Task: estimate the r2SCAN meta-GGA result for ZnIn2SnO6 (space group R3).
Answer: powder SHG coefficient 1.60 pm/V, largest second-harmonic generation d coefficient for all-parallel polarisations 2.43 pm/V and Miller δ 0.042 pm/V

Task: estimate the r2SCAN meta-GGA result for tetragonal AgGaGeO$_{4}$ (space group I$\bar{4}$).
Answer: powder SHG coefficient 1.59 pm/V, largest second-harmonic generation d coefficient for all-parallel polarisations 2.17 pm/V and Miller δ 0.122 pm/V

Q: What does r2SCAN meta-GGA give for tetragonal ordered Cd$_{0.5}$Zn$_{0.5}$Se (space group I$\bar{4}$2d)?
A: The powder SHG coefficient is 23.3 pm/V, the largest second-harmonic generation d coefficient for all-parallel polarisations is 31.8 pm/V and the Miller δ is 0.141 pm/V.

Q: What does r2SCAN meta-GGA give for orthorhombic Ca$_{2}$MgP$_{2}$ (space group Cmc2$_{1}$)?
A: The powder SHG coefficient is 5.43 pm/V, the largest second-harmonic generation d coefficient for all-parallel polarisations is 9.71 pm/V and the Miller δ is 0.024 pm/V.